r2SCAN with semicore states gives a Ga atom (bonded to 4 O at 1.85 to 1.92 Å) in a-Ga2O3 (defect-free, quenched sample 6) (remark: such values missed their lab check; a learned potential made the glass) a ⁷¹Ga quadrupolar coupling constant C_Q of 8.1 MHz.